Computed values

zinc-blende gallium monoarsenide, As-vacancy pair (As(Ga)–V(Ga)), charge 0, spin 1/2, about C1 symmetry, nucleus: As with 3 Ga at 2.42 to 2.45 Å, 3.66 Å from the atom with the most spin; r²SCAN on HSE06 geometries (remark: probably depends on the cell's size; the isotropic part lacks core polarization; in a test radical the isotropic part was over 25% off the all-electron value); isotropic ⁷⁵As hyperfine coupling a 69.9 MHz; axial ⁷⁵As hyperfine coupling b (A∥ = a + 2b) 12.2 MHz
slab model of the orthorhombic Pca21 ZrO2 (001) surface (free-standing, 6 cation layers), c-axis polarization, (1×2) surface cell, passivated with 2 OH⁻ at the positive polar face and 2 H⁺ at the negative polar face, 1 La on Zr sites plus 1 H interstitials in a 53 Å² cell, dopants in the top cation layer at the positive polar face; r²SCAN+rVV10 (remark: not checked against measurements; sensitive to the arrangement of H); change on doping in the vacuum-level step (polarization's positive face minus polarization's negative face) -0.29 eV